Calculated properties

formula  case  functional  remark  result
SiCl<sub>4</sub> on Co/Si-terminated CoSi(100)  -  rev-vdW-DF2  this method missed its lab check  energy of adsorption (negative = exothermic) -0.63 eV; formation energy w.r.t. HCl(g) + SiH<sub>4</sub>(g) + H<sub>2</sub>(g) -3.79 eV
SiCl<sub>4</sub>/a-Al<sub>2</sub>O<sub>3</sub> (7.2 F nm⁻²)  not dissociated, surface concentration 0.90E14 cm-2  RPA@PBEsol//r2SCAN+rVV10  not checked against measurements; one small patch, and a learned potential made the glass; the surface is metastable, as it has a lower form  adsorption energy, defined as E(adsorbate/surface) − E(surface) − E(free adsorbate) -0.41 eV
H<sub>2</sub> adsorbed on Ru(10-15) already carrying 5.9 C<sub>2</sub>H<sub>5</sub> adsorbates per square nanometre  slab area 1.35 × 10⁻¹⁴ cm² per cell  rev-vdW-DF2  this method missed its lab check on clean surfaces; the layer rearranges into a lower form than its reference; it may split as it lands; the search may have missed a lower arrangement of the layer  energy of adsorption (negative = exothermic) -0.30 eV; change in E<sub>ads</sub> with respect to the pristine surface (positive = less strongly bound) 0.31 eV
HfBr4 adsorbed on α-cristobalite SiO2(101) with 4.9 single silanols per nm²  coverage 0.61 per nm², intact  HSE06-D3//r2SCAN+rVV10  the same calculation in r2SCAN+rVV10 missed its lab check  adsorption energy, defined as E(adsorbate/surface) − E(surface) − E(free adsorbate) -1.22 eV
H2O adsorbed on Si-terminated NbSi2(10-12)  -  RPBE//rev-vdW-DF2  the same calculation in rev-vdW-DF2 missed its lab check  energy of adsorption (negative = exothermic) -0.10 eV
OH adsorbed on hydroxylated monoclinic HfO2(001), with 7.6 bridging OH per nm²  not dissociated, surface concentration 0.95E14 cm-2  rev-vdW-DF2//r2SCAN+rVV10  not checked against measurements  adsorption energy, defined as E(adsorbate/surface) − E(surface) − E(free adsorbate) -1.63 eV
MoOI<sub>3</sub>/Mo(321)  -  RPBE//rev-vdW-DF2  the same calculation in rev-vdW-DF2 missed its lab check; a pose with a barely broken bond is lower; some starts fell apart, so it may be short-lived  energy of adsorption (negative = exothermic) -5.24 eV; formation energy relative to Mo(s), HI(g), H<sub>2</sub>O(g) and H<sub>2</sub>(g) -6.20 eV
H<sub>2</sub>Se on mono-H-terminated Si(100)-(2×1), both dimer atoms carrying one H each  not dissociated, surface concentration 0.85E14 cm-2  rev-vdW-DF2//r2SCAN+rVV10  not checked against measurements  adsorption energy, defined as E(adsorbate/surface) − E(surface) − E(free adsorbate) -0.17 eV
CF3 adsorbed on bare Ir(111)  coverage 0.98 per nm², intact  vdW-DF2  the same calculation in r2SCAN+rVV10 missed its lab check  adsorption energy, defined as E(adsorbate/surface) − E(surface) − E(free adsorbate) -2.09 eV
CH3NCH2 adsorbed on Ni/Si-terminated NiSi(010) (axes b < a < c)  -  optB88-vdW//rev-vdW-DF2  the same calculation in rev-vdW-DF2 missed its lab check  energy of adsorption (negative = exothermic) -2.42 eV; formation energy w.r.t. CH<sub>4</sub>(g) + NH<sub>3</sub>(g) + H<sub>2</sub>(g) 0.63 eV
HF on beta-Si<sub>3</sub>N<sub>4</sub> (0001) having 6.0 OH/nm² plus 6.0 NH/nm²  not dissociated, surface concentration 0.67E14 cm-2  r2SCAN+rVV10  not checked against measurements; the surface is metastable, as it has a lower form  adsorption energy, defined as E(adsorbate/surface) − E(surface) − E(free adsorbate) -0.58 eV
atomic S adsorbed on bare anatase TiO2(101)  surface coverage 0.86 /nm²  rev-vdW-DF2//r2SCAN+rVV10  not checked against measurements  adsorption energy, defined as E(adsorbate/surface) − E(surface) − E(free adsorbate) -1.98 eV